At the GGA-PBEsol level, Sc replacing Al in trigonal silver aluminium sulfide (P3m1) (1 in 9) shows a ΔE$_{sub}$ of -1.9 eV.
According to GGA-PBE, the (110) surface plane of austenite (iron) (9.9 Å film) has an average nearest-neighbor distance of 2.459 Å, a slab thickness between the outermost nuclei of 9.187 Å and a shortest interatomic distance of 2.457 Å.
At the PET-OMat-S+D3(BJ) (machine-learned potential) level, tetragonal niobium phosphide (I4$_1$md) shows an E$_{form}$ of -1.1 eV per atom.
At the PET-MAD-S 1.6 (machine-learned potential) level, a neutral Nb vacancy in trigonal NbTaC (P3m1) (27-atom cell, from the pure elements) shows an E$_f$ of 4.6 eV.
At the revPBE level, a two-dimensional structure of Sb$_2$SeTe$_2$ (remark: doubtful) shows a conduction band minimum below the vacuum level of 4.5 eV.
According to r2SCAN+rVV10, a two-dimensional structure of monoclinic PtSn$_2$S$_3$Se$_3$ (Cm) (1 layer) (remark: doubtful) has a VBM depth below vacuum of 6.0 eV.
According to r2SCAN meta-GGA, a (001) film of NiP2 (about 14 Å thick) has a conduction band minimum below the vacuum level of 5.0 eV.
According to PBE+D3(BJ), Sn replacing Ga in tetragonal GaInCu$_2$Se$_4$ (I$\bar{4}$) (1 in 4) (remark: doubtful: it includes the strain energy of another functional's geometry) has a ΔE$_{sub}$ of 1.2 eV.